{"formula": "Ca4Pb3Sn", "sg": "P4/mmm", "xc": "DFT (PBEsol)", "shear modulus G [GPa]": 24, "modulus of elasticity [GPa]": 59}
{"formula": "CaBe₂N₂", "sg": "No. 140", "xc": "DFT (PBEsol)", "net magnetic moment μ [μB/atom]": 0.0}
{"formula": "Fm3̄m BaSe(100) grown on P4/ncc Sr₃SiO₅(101)", "xc": "r2SCAN+rVV10 with HSE06 band edges", "valence band offset ΔEv (positive if lower in Sr₃SiO₅) [eV]": 1.01, "conduction band offset ΔEc (positive if lower in Sr₃SiO₅) [eV]": -1.93}
{"formula": "MnFe3Co2Rh2", "sg": "Pn-3m", "xc": "DFT (r2SCAN)", "K0 [GPa]": 197}
{"formula": "P42/mnm RuO2(100) on F-43m GaSb(110)", "xc": "r2SCAN+rVV10", "remark": "this method failed a lab check: work of separation", "ideal work of separation (W_sep) [J/m2]": 1.19}
{"formula": "F-43m InAs(110) on Imma Zn2SnO4(010) [spinel (110)]", "xc": "r2SCAN+rVV10", "ideal work of separation (W_sep) [J/m2]": 1.58, "minimum interfacial distance [Å]": 2.11, "interface dipole potential step ΔV [eV]": 0.0507}
{"formula": "Fm-3m NaI(100) on P-3m1 CaMg2Sb2(10-11)", "xc": "r2SCAN+rVV10 with HSE06 band edges", "valence band offset ΔEv (positive if lower in CaMg₂Sb₂) [eV]": -2.76, "conduction band offset ΔEc (positive if lower in CaMg₂Sb₂) [eV]": 0.534}
{"formula": "P-6m2 ZrTe(10-10) on Fm-3m NaBr(100)", "xc": "r2SCAN+rVV10", "minimum interfacial distance [Å]": 3.66, "interface dipole potential step ΔV [eV]": -0.0203}